DFT results

GLLB-SC run on Sn₂S₃Se (Imm2, No. 44) finished: conduction-band effective mass = 0.42 m₀
DFT (PBEsol) run on TlInSeTe (Ima2), -1% biaxial strain in the (010) plane (remark: doubtful: the gap is so narrow that the bands may be inverted) finished: conduction-band effective mass = 0.39 m₀
DFT (LDA) run on Zr₂GeSiO₈ (I-4, No. 82), -3% uniaxial strain along [100] (remark: doubtful) finished: conduction-band effective mass = 1.57 m₀
DFT (PBE) run on HfZrO₄ (hafnium zirconate) (Pc, No. 7), +1% biaxial strain in the (010) plane finished: conduction-band effective mass = 1.91 m₀
DFT (r2SCAN) run on NaGaTe₂ (I-42d, No. 122) finished: conduction-band effective mass = 0.24 m₀
rev-vdW-DF2 run on Ge₄S₂SeTe (Pm, No. 6), +2% biaxial strain in the (001) plane finished: conduction-band effective mass = 0.24 m₀
DFT (PBEsol) run on Sc₂TeO₆ (scandium tellurate) (R-3, No. 148) finished: conduction-band effective mass = 0.82 m₀
PBE+D3(BJ) run on Sn₂PtS₅Se (Cm, No. 8), +2% biaxial strain in the (100) plane (remark: doubtful: the k-points may have missed a band edge, or a crossing of bands) finished: conduction-band effective mass = 1.10 m₀
PBE+D3(BJ) run on Na2BiSbO6 (R3), -0.5% biaxial strain in the (0001) plane finished: conduction-band effective mass = 0.43 m₀
DFT (r2SCAN) run on MgZnSc₄O₈ (F-43m, No. 216) finished: conduction-band effective mass = 0.61 m₀
DFT (PBEsol) run on MgMnO3 (I4/mcm) (remark: doubtful) finished: conduction-band effective mass = 0.37 m₀
DFT (PBEsol) run on AlBN₂ (P3m1, No. 156), +3% biaxial strain in the (0001) plane, other dimensions held finished: conduction-band effective mass = 0.90 m₀